{"compound": "TiZrGeSi3", "space_group": "No. 5", "method": "DFT (PBEsol)", "volume [Å³/atom]": 15.5}
{"compound": "MgGeO3 ilmenite", "system": "Ru dopant on a Ge site, 1 in 8", "method": "rSCAN", "remark": "doubtful: it includes the strain energy of another functional's geometry", "substitution energy [eV]": 2.92}
{"compound": "TiZnLa2O6(010) surface", "space_group": "No. 14", "system": "8.4 Å film", "method": "BEEF-vdW", "ionization potential [eV]": 6.04}
{"compound": "Ba4SSe3", "space_group": "No. 47", "method": "DD-r²SCANH", "theoretical widest gap near the Fermi level [eV]": 3.568, "theoretical gap between filled and empty levels [eV]": 3.568}
{"compound": "sapphire (Al2O3)", "system": "Fe dopant on an Al site, 1 in 16", "method": "TASK", "net spin moment of the cell [μB]": 5.002, "largest spin moment on one atom [μB]": 4.239}
{"compound": "Ge3Si6C", "space_group": "R3m", "system": "(11-20) surface, 7.5 Å film", "method": "DFT-LDA", "remark": "doubtful: the cells may differ in a second way, such as a distortion that only some of them made, so their differences needn't come from the stated change", "work function [eV]": 4.91}
{"compound": "Zn2AgSr3Ba3", "space_group": "No. 157", "method": "TASK", "density of states within about 0.4 eV of the Fermi level [states/eV per atom]": 1.097}
{"compound": "alpha-MoNiO4", "space_group": "No. 12", "system": "N dopant on an O site (site 3 of 5), 3.12% N", "method": "HSE06 hybrid DFT", "remark": "doubtful", "theoretical widest gap near the Fermi level [eV]": 1.861, "experiment": "undoped MoNiO4 (C2/m): band gap 2.0 eV"}
{"compound": "YNiGa", "space_group": "Pnma", "system": "(010) surface, 4.2 Å film", "method": "r2SCAN meta-GGA", "surface energy [J/m2]": 1.46}
{"compound": "Ca4BaTe3Se2", "space_group": "No. 8", "method": "DFT (PBEsol)", "formation energy [eV/atom]": -1.79}
{"compound": "WRuGe2", "space_group": "Fm-3m", "system": "neutral W-on-Ge antisite, 32-atom cell, from the pure elements", "method": "DFT (PBEsol)", "formation energy [eV]": 0.07}
{"compound": "H4MnPO5F", "space_group": "No. 2", "method": "DFT-LDA", "theoretical widest gap near the Fermi level [eV]": 2.489, "theoretical gap between filled and empty levels [eV]": 2.489}
{"compound": "Al4Ni2RhRu", "space_group": "No. 123", "system": "Ag dopant on a Ru site, 1 in 4", "method": "MACE-MPA-0 (machine-learned potential)", "substitution energy [eV]": 1.80}
{"compound": "beta-MoB", "method": "AM05", "density of states within about 0.2 eV of the Fermi level [states/eV per atom]": 0.448, "mean Fermi velocity [10⁵ m/s]": 5.776}
{"compound": "Ni2PtSi3", "space_group": "No. 160", "method": "r2SCAN meta-GGA", "density of states within about 0.2 eV of the Fermi level [states/eV per atom]": 0.398}
{"compound": "Ni2Si(111) surface", "space_group": "No. 225", "system": "15.2 Å film", "method": "HSE06 hybrid DFT", "theoretical band gap [eV]": 0.00, "experiment": "bulk Ni2Si (Pnma): band gap 0 eV (metallic, no gap)"}